DFT results

[HSE06 hybrid DFT] a regular Ga-O bond near the interface of amorphous SiO2 on β-Ga2O3(-201), 0.0 Å into the β-Ga2O3 from interface 1, total charge 0, reaction: Ga-O + NH3 → Ga-NH2 + H-O (remark: one path at one site in one model; an end point may not be fully relaxed; more than one step, with one saddle converged; the path dips below its start; not checked against measurements): energy barrier from the initial state to the transition state = 0.69 eV